Calculated properties

Crystal, Case, Method, Remark, Piezoelectric tensor component e31 [C/m2], Piezoelectric tensor component e32 [C/m2], Piezoelectric tensor component e15 [C/m2], Piezoelectric tensor component e24 [C/m2]
polar Pca2₁ phase of Hf0.25Zr0.75O2 with 12.5 cat.% Al and compensating vacancies on 3.12% of O sites, "stress-free, one quasi-random Zr21Hf7Al4O62 cell, single domain, axis 1 the long one and 3 along the polarization as counted from fluorite", DFT (LDA), not checked against measurements; a more distorted form of the stress-free polar phase is lower, -0.50, -1.35, 0.11, 0.73